r²SCAN predicts that monoclinic NaCa₅Nb₆O₁₉ in P2₁, monoclinic has a density of 4.46 g/cm³, an energy above competing phases of 34 meV/atom, a cohesive energy of 6.42 eV/atom and a states at Fermi level of 0.15 per eV per atom.
r²SCAN predicts that monoclinic MnPd₅Hg₂ in C2/m, monoclinic has a volume of 16.2 Å³/atom.
r²SCAN gives α-Y₂TiO₅ a volume of 13.4 Å³/atom.
G0W0@r²SCAN (with r²SCAN's spin-orbit coupling added) gives cubic Ba₂HfSnO₆ in Fm-3m, cubic a theoretical least direct gap by G0W0 with spin-orbit coupling of 6.35 eV and a theoretical excess of the least direct gap over the band gap by G0W0 with spin-orbit coupling of 0.00 eV.